Simulation summary

Compound & Space group & System & Functional & Remark & Result \\
\hline
β-BiI & - & (100)-plane biaxial strain: +1%, cell clamped out of plane & rev-vdW-DF2 & - & strain-induced change in total energy 0.973 meV/atom; mean in-plane stress σ∥ (positive = tensile) 0.387 GPa \\
orthorhombic MnTe & Cmcm, no. 63 & (001) biaxial strain, ε = +1.5% & DFT (PBEsol) & - & longest Te bond length in the first coordination shell 2.865 Å; out-of-plane strain ε⊥ for the (001) orientation -1.435 % \\
cubic BiSb & Fm-3m, no. 225 & - & WC & doubtful & density of states N(E) averaged over approximately EF ± 0.2 eV 0.239 states/eV per atom; Fermi-surface average of vF 6.668 10⁵ m/s \\
hexagonal IrMn6Pd & P-6m2, no. 187 & [0001] axis strained uniaxially by -0.8% & LDA (VWN) & - & density of states N(E) averaged over approximately EF ± 0.2 eV 0.741 states/eV per atom \\